{"compound": "Ta₂O₃F₄", "space_group": "P4/m, #83", "method": "r2SCAN", "formation energy [eV/atom]": -3.31}
{"compound": "NbSbO₄", "space_group": "C2/c, #15", "method": "r2SCAN", "formation energy [eV/atom]": -2.29}
{"compound": "La₃Rh₄Ge₁₆", "space_group": "I4/mmm, #139", "method": "r2SCAN", "formation energy [eV/atom]": -0.45}
{"compound": "Cu₃MgS₈", "space_group": "P2₁, #4", "method": "r2SCAN", "formation energy [eV/atom]": -0.38}
{"compound": "Ni₂Zn₃", "space_group": "P4₁32, #213", "method": "r2SCAN", "formation energy [eV/atom]": -0.17}
{"compound": "IrBe3", "space_group": "I4/mmm", "method": "r2SCAN", "formation energy [eV/atom]": -0.43}
{"compound": "NbPtGe", "space_group": "Pnma, #62", "method": "r2SCAN", "formation energy [eV/atom]": -0.58}
{"compound": "K₂NiP", "space_group": "Cmcm, #63", "method": "r2SCAN", "formation energy [eV/atom]": -0.34}
{"compound": "rock-salt scandium monoselenide", "method": "r2SCAN", "formation energy [eV/atom]": -1.80}
{"compound": "NbMoB2", "space_group": "Amm2", "method": "r2SCAN", "formation energy [eV/atom]": -0.69}
{"compound": "MoBeB", "space_group": "I4₁md, #109", "method": "r2SCAN", "formation energy [eV/atom]": -0.37}
{"compound": "thallium antimony telluride", "space_group": "R3̄m, #166", "method": "rev-vdW-DF2", "formation energy [eV/atom]": -0.21}
{"compound": "TaReP", "space_group": "Pnma, #62", "method": "PBEsol", "formation energy [eV/atom]": -0.56}
{"compound": "TiWB₄", "space_group": "P6/mmm, #191", "method": "r2SCAN", "formation energy [eV/atom]": -0.62}
{"compound": "Li₃Ge₂", "space_group": "P4/mbm, #127", "method": "PBEsol", "formation energy [eV/atom]": -0.29}
{"compound": "BaSrPb", "space_group": "Pnma", "method": "r2SCAN+rVV10", "formation energy [eV/atom]": -0.76}